Computed values

hexagonal C<sub>3</sub>Ca<sub>3</sub>Se [P-6m2] by MGGAC → optical transition energy (median) 6.264 eV